| Formula | Case | Functional | Remark | Activation barrier from the adsorbed reactant [eV] |
|---|---|---|---|---|
| Al(CH$_3$)$_3$Cl* → Al(CH$_3$)$_2$Cl* + CH$_3$* on Co(0001) | - | r2SCAN+rVV10//rev-vdW-DF2 | the same calculation in rev-vdW-DF2 missed its lab check; a bond is so stretched that an adsorbate may be little more than its pieces; a reactant or product has no intact minimum | 0.07 |
| the reaction CHNC* → HCN* + C* on Mo(111) | - | r2SCAN+rVV10//rev-vdW-DF2 | the same calculation in rev-vdW-DF2 missed its lab check | 1.05 |
| reaction Al(CH3)2Cl* → Al(CH3)2* + Cl* on Al-terminated γ-TiAl(110) precovered with 8.8 Cl per nm² | 1.37 nm² cell | optB88-vdW//rev-vdW-DF2 | the same calculation in rev-vdW-DF2 missed its lab check on clean surfaces' barriers; the surface itself rearranges; the layer rearranges into a lower form than its reference; an adsorbed state may be short-lived; the barrier may be far too high, as the path may not begin at the reactant's lowest pose; counts from the reactant's rearranged layer; the search may have missed a lower arrangement of the layer; may include a further rebuilding of the surface; the layer is metastable; getting through the layer probably has a higher barrier | 1.41 |
| reaction Ru(cymene)(chd)* → Ru(cyclo[CH2CHCHCHCHCH])(cymene)* + H* on Ru(0001) precovered with 3.8 NH per nm² | 1.59 nm² cell, chd: 1,3-cyclohexadiene, cymene: p-cymene | rev-vdW-DF2 | this method missed its lab check on clean surfaces' barriers | 0.88 |